Calculated properties

With DFT-HSE06, we obtain for H diffusing in amorphous SiO2 by the P-Si(IV)-O pathway with one O replaced by P (model E, around site no. 31, θ(Si-O-Si) = 120° and 120°) a formation energy referenced to the atom in crystalline Si of -2.96 eV, an energy difference for the hop (final minus initial) of 2.19 eV and a migration barrier E_m of 2.36 eV.

With the mean of r²SCAN and BEEF-vdW, we obtain for oxygen on a monolayer of Re on W(110) at +1% strain an oxygen adsorption energy (θ = 1/4 ML) of -3.51 eV, an E_ads(O) from 1/4 to 1/2 ML of -3.18 eV, an incremental adsorption energy of O from 1/2 to 1 ML coverage of -2.73 eV, a work function at 1/4 ML relative to the clean surface of 0.23 eV, a ν(O–surface) at 1/4 ML coverage of 492 1/cm and a ΔE for exchanging the top two layers in the presence of oxygen of -0.12 eV atom⁻¹.

Calculations on Li hopping along O-Si⁴⁺-O at a Si(001)/SiO2 interface, model B (around 30: Si-O-Si 153° and 157°) at +1.0% strain with charge +1 with DFT-HSE06 yield an E_f (relative to the atom in c-Si and the same-charge host) of -2.54 eV, an energy difference for the hop (final minus initial) of -0.170 eV and a migration barrier E_m of 0.34 eV.

With kinetic Monte Carlo on the mean of r²SCAN and BEEF-vdW, we obtain for chemisorbed O on 1 ML Pd/Ru(0001) after dosing 3 L of O2 at 350 K an oxygen coverage of 0.00 ML.

With the mean of r²SCAN and BEEF-vdW, we obtain for O-covered Ag(111) under a strain of +2% an oxygen adsorption energy (θ = 1/4 ML) of -0.45 eV, a ν(O–surface) at 1/4 ML coverage of 347 1/cm and a ΔE for exchanging the top two layers in the presence of oxygen of 0.00 eV atom⁻¹.

With HSE06 + spin-orbit coupling, we obtain for the S-for-Si substitution in layer 4 of wide a-Ti0.50(Si,Ge)0.50/Si0.5Ge0.5 interface sample 6 (site 3, NN: 2 Ge + 2 Si) a dopant segregation energy referenced to the bulk of -0.75 eV and a ΔSBH for electrons of -0.617 eV.

Calculations on the tin impurity occupying silicon site 3 in plane 3, surrounded by 4 Si, at an amorphous Ni0.50Si0.50 contact on silicon (sample 2) with DFT-r2SCAN yield a dopant-induced volume change of 7.60 Å3, an energy remaining after the dopant is removed of 0.00092 eV and a magnitude of the residual volume change after removing the dopant of 0.014 Å3.

With HSE06 (our DFT code, free layers: 2, k points: 12, layers: 4), we obtain for oxygen on Pd(111) an oxygen adsorption energy (θ = 1/4 ML) of -1.34 eV and a work function at 1/4 ML relative to the clean surface of 0.66 eV.

With DFT-HSE06, we obtain for P hopping along Si³⁺-NH(for O)-Si⁴⁺ at a rough Si(001)/SiO2 interface (across 5: Si-O-Si 129°) a migration barrier E_m of 0.99 eV.

Calculations on boron moving along Si³⁺–O–Si³⁺ bridge no. 21 (bond angle 139°) at the interface between (110) silicon and SiO2 (model E, charge state q = +1) with r²SCAN (CP2K, on a learned potential's structure) yield a migration barrier E_m of 1.52 eV.

Calculations on the Se(Si3+ site)-O-Si4+ migration step of As in Si(110)/SiO2 interface structure A (across #6, Si-O-Si = 131 deg) with HSE06 (CP2K, on a learned potential's structure) yield an energy difference for the hop (final minus initial) of -0.850 eV.

With HSE06 + spin-orbit coupling, we obtain for the As impurity occupying Si site 1 in atomic plane 1 of an amorphous Ti0.50(Si,Ge)0.50 contact to Si0.5Ge0.5 (sample 3, neighbouring atoms: 1 Ti, 1 Ge and 2 Si) a dopant segregation energy referenced to the bulk of -1.40 eV and a ΔSBH for electrons of -0.063 eV.